DFT results

At the RPBE//rev-vdW-DF2 level, the reaction Si3H8* → SiH3SiH2SiH2* + H* on Ni/Si-terminated NiSi(111) precovered with 2.6 Si per nm² (1.16 nm² cell) (remark: not checked against measurements) shows a reaction energy (each species adsorbed separately) of -0.80 eV.